Simulation summary

crystal  space group  theory  remark  result
KLi2(OH)3  P21/m  HSE06  -  theoretical smallest direct band-gap energy Eg,dir 6.62 eV; theoretical SOC-corrected band gap 6.62 eV
CrHP2O7·7H2O  P-1  HSE06  -  theoretical smallest direct band-gap energy Eg,dir 5.73 eV
NaNdTe2  R-3m  HSE06  4f levels left out  theoretical smallest direct band-gap energy Eg,dir 2.74 eV; theoretical SOC-corrected band gap 1.42 eV; theoretical direct gap Eg,dir with spin-orbit coupling included 2.49 eV
Rb2Mg2BiSb  P4mm  HSE06  -  theoretical smallest direct band-gap energy Eg,dir 1.45 eV; theoretical SOC-corrected band gap 0.93 eV; theoretical direct gap Eg,dir with spin-orbit coupling included 1.00 eV
BaAg2GeF8  P2/m  HSE06  -  theoretical smallest direct band-gap energy Eg,dir 3.83 eV; theoretical SOC-corrected band gap 3.79 eV
C16H14F2O3S  P1  HSE06  -  theoretical smallest direct band-gap energy Eg,dir 4.00 eV; theoretical SOC-corrected band gap 3.97 eV
YIrH6  R-3m  r2SCAN  -  theoretical smallest direct band-gap energy Eg,dir 3.18 eV; theoretical SOC-corrected band gap 2.10 eV
Cs4NiP2S8  P-1  r2SCAN+rVV10  -  theoretical smallest direct band-gap energy Eg,dir 1.62 eV
Ba4Bi2O  P21/m  HSE06  -  theoretical smallest direct band-gap energy Eg,dir 1.08 eV; theoretical SOC-corrected band gap 0.61 eV; theoretical direct gap Eg,dir with spin-orbit coupling included 0.61 eV
TmPaS4  P2/m  HSE06  4f levels left out  theoretical smallest direct band-gap energy Eg,dir 2.63 eV; theoretical SOC-corrected band gap 2.17 eV; theoretical direct gap Eg,dir with spin-orbit coupling included 2.43 eV
La(BH4)3  Fm-3c  HSE06  -  theoretical smallest direct band-gap energy Eg,dir 6.08 eV; theoretical SOC-corrected band gap 6.02 eV
Sr4MnN4  P-1  HSE06  -  theoretical smallest direct band-gap energy Eg,dir 0.89 eV